O vacancy with added F near the interface of monoclinic HfO₂(001) on amorphous SiO₂, interface 1, 1.5 Å deep in the monoclinic HfO₂ | DFT (r2SCAN) (remark: one site in one model; not checked against measurements) | binding energy (positive if bound) relative to interstitial F 3.4 Å into the monoclinic HfO2 (Fermi level at the CBM of monoclinic HfO2): 2.11 eV